HSE06 hybrid DFT gives TmCuZnS3 in R3m (temperature: 300) a highest principal lattice thermal conductivity at room temperature from the Peierls–Boltzmann equation with the HSE06 hybrid functional of 4.89 W m-1 K-1, an isotropic average of κ$_{l}$ at room temperature in the absence of isotopic disorder (HSE06 Boltzmann transport calculation) of 4.37 W m-1 K-1, a proportion of heat-carrying phonon scattering due to 4-phonon interactions at room temperature (Peierls-Boltzmann equation, HSE06 hybrid functional) of 20.8 %, a phonon mean free path at which the normalized cumulative κ$_{L}$ reaches 0.5 (BTE with HSE06, T = 300 K) of 73.4 nm, a phonon thermal conductivity along a at room temperature from the BTE with HSE06 force constants of 4.89 W m-1 K-1 and a lattice contribution to the thermal conductivity along b at room temperature (Boltzmann transport, HSE06 hybrid functional) of 4.89 W m-1 K-1. r2SCAN meta-GGA gives ScTiRuRh (1 1 0) in F-43m a surface energy γ of 2.2 J/m^2. r²SCAN+U+rVV10 gives PbMnSBr$_{2}$ in Cmcm a calculated smallest direct band-gap energy E$_{g}$,dir of 3.19 eV. r2SCAN meta-GGA gives fcc Tm a theoretical density of 9.32 g/cm³ and a N(E$_{F}$) of 1.49 per eV per atom. Experimentally, Tm (hexagonal, P63/mmc) has a density of 9.33 g/cm³ (293 K). HSE06, of the electrons alone, at long wavelengths predicts that Li3AgNb4O12 in Im-3 has a birefringence δ of 0.000 and a refractive index n of 2.338. r²SCANh predicts that MoBO₄ in I4₁/amd has a maximum magnetic moment on an individual atom of 0.55 μ_B, a J$_{s}$ of 0.00 T and an energy of the lowest non-ferromagnetic order relative to the ferromagnetic state of -63 meV per magnetic atom. r2SCAN meta-GGA predicts that Mo4Al3Ge5 in P3212 has a magnetic moment per atom of 0.0 μ_B/atom. r²SCAN+U+rVV10 gives NbMoF8 in Cmmm a calculated smallest direct band-gap energy E$_{g}$,dir of 1.13 eV. r2SCAN meta-GGA gives CaPrNiAlO$_{6}$ in R3 a theoretical density of 5.80 g/cm³ and a formation energy with respect to competing phases of 42 meV per atom. r2SCAN meta-GGA predicts that LiMgAlO3 in Imm2 has a formation energy of -2.9 eV atom⁻¹. Ziman's formula (on r²SCAN's electron-phonon coupling, with PBEsol's spin-orbit correction) gives Hf$_{4}$CN$_{3}$ in Pm-3m (spin-orbit: if heavy) a r2SCAN phonon-limited temperature coefficient of resistivity α at room temperature with any correction for spin-orbit coupling of 0.423 % per K. r2SCAN meta-GGA gives NaMn$_{2}$Te$_{3}$ in C2/m an average volume per atom of 32 Å³/atom. r2SCAN meta-GGA gives CaZr$_{2}$Ge$_{2}$O$_{6}$(BO$_{3}$)$_{2}$ in R-3 a B$_{0}$ of 160 GPa. phonons alone in r²SCAN, at 300 K predicts that Ti$_{2}$GaC MAX phase (spin-orbit: if heavy) has a phonon-limited electrical resistivity at room temperature of 14.70 μΩ-cm and an electronic mean free path ℓ at room temperature from r²SCAN, with any spin–orbit coupling correction included of 11.7 nm. Eliashberg theory (on r²SCAN's linear response, with PBEsol's spin-orbit correction) gives HfZrN$_{2}$ in P6$_{3}$/mmc (spin-orbit: if heavy) a superconducting T$_{c}$ within the isotropic approximation to Eliashberg theory of 0.0 K, a superconducting transition temperature from anisotropic Eliashberg theory in r2SCAN, including any correction for spin-orbit coupling of 0.0 K, a total EPC strength of 0.29, a logarithmic moment ω$_{log}$ of the Eliashberg spectral function at the r2SCAN level, after any spin-orbit correction of 29.9 meV, a Sommerfeld coefficient γ (r2SCAN, SOC-corrected where applicable) of 1.76 mJ/(mol K²) and a λ⟨ω²⟩ (r2SCAN, with any SOC correction) of 488 meV². r2SCAN meta-GGA predicts that Sr$_{2}$IrO$_{3}$ in Immm has an average volume per atom of 15 Å³/atom. HSE06 hybrid DFT gives Sr2NiO3 in Immm a HSE06 Raman shift of the most intense line of 535 1/cm, a HSE06 Raman efficiency of the most intense line above 50 cm⁻¹ of 131.1 10⁻⁹ per cm and steradian, a total Raman scattering efficiency above 50 cm⁻¹ (HSE06, LO modes excluded) of 190.1 10⁻⁹ per cm and steradian, an integrated intensity of the strongest Raman mode normalized to the total spectral area, calculated with HSE06 of 69 % and a HSE06 maximum zone-center phonon frequency without the non-analytical term correction of 554 1/cm. r2SCAN meta-GGA predicts that BaCaTaN$_{3}$ in C2/c has a magnetic moment per atom of 0.0 μ_B/atom. r2SCAN meta-GGA gives Mn$_{2}$Al$_{15}$C$_{8}$ in P2/c a formation energy of -0.2 eV atom⁻¹. r²SCAN+rVV10, harmonic predicts that Ba$_{2}$AgBi in Fm-3m (element: Ag) has a lowest optical phonon frequency ω$_{opt}$(Γ) in r2SCAN (< 0 if imaginary) of 53 1/cm, a max. phonon frequency at q = 0 (r2SCAN, without NAC) of 85 1/cm, a softest cell-doubling zone-boundary phonon in r2SCAN (imaginary frequencies given as negative) of 31 1/cm, a wavenumber of the largest imaginary mode at the r²SCAN level (written as negative, 0 if absent) of 0 1/cm, a highest phonon frequency calculated with r2SCAN of 105 1/cm and an average phonon frequency (r2SCAN) of 63 1/cm. r²SCAN, on the structure from HSE06, of the electrons alone, at long wavelengths gives CuGaGeSiAs2P2 in P1 a refractive index from the r2SCAN meta-GGA of 3.638 and a birefringence calculated with r²SCAN of 0.028. DFT (PBEsol) gives LuCu6Ta7O22 in C2 a B$_{0}$ of 175 GPa. r2SCAN meta-GGA predicts that Hf$_{2}$IrAl$_{3}$ (0 0 1) in P2$_{1}$/m has a vacuum work function of 4.6 eV. r2SCAN meta-GGA gives ZnCo$_{2}$O$_{4}$ in P2/m a r2SCAN-BTE phonon thermal conductivity at room temperature, maximised over all directions of 16.41 W m-1 K-1 and a κ$_{lat}$/α$_{linear}$ (r2SCAN, 300 K) of 1.03 MW/m.